- AgCd2InS4 (Pmn21): r2SCAN+rVV10 shear modulus G 15 GPa, Young's modulus of elasticity 41 GPa
- NbO12Ti5(0 1 0) surface (C2/m): DFT (r2SCAN) *H2O adsorption energy ΔE from r2SCAN -0.96 eV
- trilithium niobate (I-43m): TASK theoretical difference between the minimum direct gap and the fundamental gap with the TASK functional 0.01 eV
- BaCaSn (Pnma): HSE06 with spin-orbit coupling where it matters, at 300 K HSE06 hole DOS mass 1.56 m_e
- Bi8Mg16O36Zn (P1), ISPIN = 1: DFT (r2SCAN) ρ 6.37 g/cc, atomisation energy per atom 4.46 eV per atom
- barium hypomanganate(0001) surface (R-3m): r2SCAN+rVV10 specific surface energy 0.66 J/m²
- ZnGa3ON3 (P1), (1-10) surface: DFT (r2SCAN) specific surface energy 1.43 J/m²
- TiMnPt2 (I4/mmm): DFT (r2SCAN) magnetization M 0.00 μB per atom
- CuNiO2 (C2/m): r2SCAN+U cell volume per atom 9.6 Å^3/atom
- AgO8W2Y (C2/m): DFT (r2SCAN) heat of formation -2.48 eV per atom
- AuBi2Ni(01-11) surface (P-3m1), ISPIN = 1: DFT (r2SCAN) specific surface energy 0.67 J/m²
- Be2P4SiSn (I-4): r2SCAN+rVV10 elongation of the equilibrium crystal shape 1.05, Wulff shape flatness 1, weighted surface energy γ̄ (Wulff shape) 1.28 J/m², ΔEf (5 nm particle) -0.180 eV per atom, {001} Wulff area fraction 2.9 %
- wurtzite-derived cadmium germanium nitride: hybrid DFT (HSE06) theoretical electronic band gap 2.27 eV
- TiW31 (Fm-3m): DFT (r2SCAN) ρ 18.78 g/cc, energy above the convex hull of competing phases -3 meV per atom, atomisation energy per atom 7.89 eV per atom, DOS at EF 0.33 per eV per atom
- B3CdKO6 (C2/c): DFT (r2SCAN) ρ 3.26 g/cc, energy above the convex hull of competing phases 15 meV per atom, atomisation energy per atom 5.76 eV per atom
- CuO3Ta (C2/m): a search for surface states (r2SCAN) (remark: may differ on a face or cut of like energy) theoretical band gap narrowing due to unoccupied surface states 0.00 eV, theoretical extent of occupied surface states into the band gap 0.89 eV, theoretical energy range of the band gap covered by surface states 0.89 eV